| Crystal | System | Method | Remark | ¹⁴N Fermi contact hyperfine constant [MHz] | ¹⁴N anisotropic hyperfine constant b (A∥ = a + 2b) [MHz] |
|---|---|---|---|---|---|
| beta-Si3N4 | missing N atom complexed with P substituting for Si, charge +1, spin 1/2, on the N site with 3 Si at a mean 1.74 Å, about C1 symmetry, nucleus: N with 3 Si at 1.72 to 1.74 Å, 4.48 Å from the atom with the most spin | r²SCAN on HSE06 geometries | this charge is never the stable one; in a test radical the isotropic part was over 25% off the all-electron value | 15.8 | 3.35 |